A V_Zr-Oᵢ pair in zirconium trialuminide [No. 139] (D0_23 structure) was studied in RPBE (remark: not checked against measurements), where its ΔEf relative to the most stable O site (Al-rich limit set by E_f = 0 for a native defect) equals 0.00 eV, its ΔEf relative to the most stable O site (Zr-rich limit set by E_f = 0 for a native defect) equals 1.69 eV and its E_f − E_f,min for O sites at mid-range chemical potentials equals 0.46 eV.
Within r²SCAN, a V_Al-Oᵢ pair in aluminum [No. 225] (remark: not checked against measurements) is found to have a site energy of O relative to its most favourable site, E_f − E_f,min of 0.56 eV.
Within PBEsol, a V_Al-Oᵢ pair in Al₃Ni [No. 62] (V_Al on the 4c site) (remark: not checked against measurements; a lower pair with a displaced host atom isn't counted) is found to have a ΔEf relative to the most stable O site (Al-rich limit set by E_f = 0 for a native defect) of 2.53 eV, a ΔEf relative to the most stable O site (Ni-rich limit set by E_f = 0 for a native defect) of 1.13 eV and an E_f − E_f,min for O sites at mid-range chemical potentials of 1.43 eV.